DFT results

formula	symmetry	case	functional	result
orthorhombic Mg₄SSe₂Te	Ama2	-	BLYP	hole mass (harmonic mean over directions) 0.543 m_e; median energy of the optical transitions 5.725 eV; energy relative to the I-42m order 12.30 meV/atom
tetragonal OCl₂	I4₁/amd	at 2 GPa	rev-vdW-DF2	hole mass (harmonic mean over directions) 1.499 m_e